Calculated properties

When Ir on In's site in bixbyite In2O3 [Ia-3] (charge +3, spin 3/2, on the In site with 6 O at a mean 2.18 Å, about S6 symmetry, nucleus: In with 6 O at 2.11 to 2.27 Å, 3.88 Å from the atom with the most spin, mean of 6 alike) is calculated with HSE06 (remark: the isotropic part lacks core polarization), the principal ¹¹⁵In hyperfine value (smallest in size) is -6.17 MHz, the principal ¹¹⁵In hyperfine value (middle in size) is -7.77 MHz and the principal ¹¹⁵In hyperfine value (largest in size) is -7.94 MHz.